## RbLiScBr5 (space group C2/c)
r²SCAN+rVV10 results
Rb-site V_zz: 3.96 ×10²¹ V/m²
electric field gradient asymmetry η at the rubidium nucleus: 0.66
absolute value of the nuclear quadrupole coupling constant of rubidium: 12.8 MHz
highest nuclear quadrupole resonance frequency of rubidium: 6.83 MHz
Li-site V_zz: 0.033 ×10²¹ V/m²
electric field gradient asymmetry η at the lithium nucleus: 0.73